DFT results

formula, space group, method, result
SrPt2In2, C2/m, r2SCAN, resistivity–mean free path product along the worst axis 41.8 ×10⁻¹⁶ Ω m²
Mg3Ru2ZnSn3, P-62m, r2SCAN, C11 179 GPa; C12 70.8 GPa; C13 72.4 GPa; C33 133 GPa; C44 51.9 GPa
BaPbP2O7, Pnma, r2SCAN, electric field gradient (EFG) V_zz at barium nuclei -4.17 ×10²¹ V/m²; asymmetry parameter η of the Ba EFG tensor 0.09; absolute value of the nuclear quadrupole coupling constant of barium 23.8 MHz; highest Ba NQR frequency 11.9 MHz; electric field gradient (EFG) V_zz at lead nuclei -9.33 ×10²¹ V/m²; asymmetry parameter η of the Pb EFG tensor 0.21
SrNb2O6, C2/m, r2SCAN, effective mass of electrons 1.30 m₀
CsCl-type ScAu, -, r2SCAN, C11 154 GPa; C12 98.1 GPa; C44 54.7 GPa
Ca4AgIn, P2_1/m, r2SCAN, ħω_p 2.27 eV; √⟨v_F²⟩ 3.06 ×10⁵ m/s; electrical resistivity times electron MFP 32.2 ×10⁻¹⁶ Ω m²; minimum plasma frequency 2.03 eV; Drude plasma energy (maximum over directions) 2.54 eV; ρ_0λ along the best axis 27.0 ×10⁻¹⁶ Ω m²
EuAuCd, Pnma, r2SCAN, Eu 5d PDOS at E_F (states/eV/Eu atom) 0.74; Eu 4f PDOS at E_F (states/eV/Eu atom) 0.57; Au 5d PDOS at E_F (states/eV/Au atom) 0.052; Cd 4d PDOS at E_F (states/eV/Cd atom) 0.006
NiSbAsO6, P-31c, r²SCAN+U, absolute value of the nuclear quadrupole coupling constant of antimony 95.4 MHz; highest Sb NQR frequency 28.6 MHz; electric field gradient (EFG) V_zz at arsenic nuclei 2.05 ×10²¹ V/m²; asymmetry parameter η of the As EFG tensor 0.00; absolute value of the nuclear quadrupole coupling constant of arsenic 15.4 MHz; highest As NQR frequency 7.71 MHz
MnB, I41/amd, r2SCAN, minimum B–B interatomic distance 1.81 Å; minimum Mn–B interatomic distance 2.17 Å
Mg8InSn4, Pm-3m, r2SCAN, "ε″ (interband, 3 eV) 23; ε″ (interband, 5 eV) 3.0"
Hf2P, Pnnm, r2SCAN, Hf 5d electron count per atom (filled states) 3.1; Hf 5d-band center vs. E_F (occupied states) -2.30 eV; P 3p electron count per atom (filled states) 3.7; P 3p-band center vs. E_F (occupied states) -4.33 eV
K6AmO6, R-3, r²SCAN shifted to the HSE06 gap, long-wavelength refractive index 1.81; ε_inf 3.28; refractive index n (λ = 589 nm) 1.90; long-wavelength Δn 0.035; 589 nm birefringence 0.082; absorption threshold for vertical transitions at α = 1 μm⁻¹ 2.26 eV
Pd6Cu2Ag, P-6m2, r2SCAN, 450 nm reflectance 58 %; 550 nm reflectance 62 %; 633 nm reflectance 64 %; 650 nm reflectance 65 %
SrAu9In2, R-3m, r2SCAN, average volume per atom 21 Å^3/atom
YbCo2Ge2, I4/mmm, HSE06, calculated VBM–CBM gap 0.0 eV
CuTi4N2S, P-6m2, r2SCAN, asymmetry parameter η of the S EFG tensor 0.00; absolute value of the nuclear quadrupole coupling constant of sulfur 6.11 MHz; highest S NQR frequency 3.06 MHz